When Se substituting for S in RuPS (P21/c) (1 in 12) is calculated with r2SCAN, the substitution energy is 0.62 eV. We ran PET-OMAD-S (machine-learned potential) on monoclinic indium gallium selenide InGaSe₃ (Cc) and found that its lowest optical phonon at the zone centre (negative if imaginary) is 40.55 cm⁻¹. We ran rVV10+SOC on a sheet of tetragonal manganese cobalt selenide MnCoSe₂ (P-4m2) (1L) (remark: doubtful) and found that its density of states within about 0.2 eV of the Fermi level is 0.904 states/eV per atom, its largest spin moment on one atom is 2.483 μB and its largest orbital moment on one atom, in size is 0.076 μB. We ran r²SCAN+D3(BJ) on Pt2B (P63/mmc) and found that its density of states within about 0.4 eV of the Fermi level is 0.464 states/eV per atom. We ran r2SCAN on monoclinic intermetallic Ca₂Mg₉La (C2/m) and found that its density of states within about 0.4 eV of the Fermi level is 0.615 states/eV per atom. We ran HSE06 on PdCu7 (Fm-3m) and found that its density of states within about 0.4 eV of the Fermi level is 0.181 states/eV per atom. When Te replacing Sb (Te_Sb) (next to 4 Ga) in trigonal gallium aluminum antimonide Ga₂AlSb₃ (P31m) (substituted fraction x = 1/18) is calculated with HSE06, the calculated widest gap near the Fermi level is 0.600 eV and the calculated gap between filled and empty levels is 0.000 eV. We ran PBEsol on tetragonal intermetallic CoPtNi₃Al₃(110) surface (P4mm) (thickness t = 10.0 Å) and found that its surface energy is 2.02 J/m².